Simulation summary

[MS0] S1 Se1 Sn1 Sr1 [P4/mmm, #123] (remark: doubtful: the gap is so narrow that the bands may be crossed or inverted): calculated band gap = 0.13 eV
[HSEsol] Hf1 N3 Ti1 W1 [P-3m1, #164]: volume = 10.1 Å³/atom
[optB88-vdW] As1 Au1 Ca1 [P-6m2, #187]: elastic Debye temperature = 206.1 K
[r²SCAN] Li3Ga3SSe5 [Cm]: calculated band gap = 0.00 eV
[HSE] lithium arsenate [I-42m, #121]: calculated band gap = 6.51 eV
[GGA-PBEsol] Ba2MoZnN [P4/mmm]: density = 5.894 g/cm³, mean distance to the nearest neighbour = 2.613 Å, lattice constant a = 5.675 Å, lattice constant c = 3.936 Å, mean distance from the Mo site to its 2 nearest neighbours = 1.968 Å
[r²SCAN] S1 Sc4 Se3 Te2 [C2, #5]: lowest optical phonon at the zone centre (negative if imaginary) = 31.25 cm⁻¹, mean electronic relative permittivity = 9.359, long-wavelength refractive index (mean over directions) = 3.059
[TM] Al4 Ni1 Sn1 [P4/mmm, #123]: volume = 18.0 Å³/atom
[DD-r²SCANH] Ag2 Hg1 S4 Si1 [I-42m, #121]: calculated band gap = 1.55 eV
[GGA-PBEsol] Ga1 P1 Zr2 [R-3m, #166]: elastic constant C13 = 108.3 GPa, elastic constant C33 = 143.1 GPa, elastic constant C44 = 90.91 GPa, Drude plasma energy (mean over directions) = 1.933 eV, Drude plasma energy (in the basal plane) = 2.034 eV, Drude plasma energy (along c) = 1.711 eV
[HSE] Cd1 H6 Ru1 Sr1 [Cm, #8]: calculated band gap = 3.51 eV
[LDA] GaTaO4 [Cmmm], +1% uniaxial strain along [010]: calculated smallest direct gap = 1.993 eV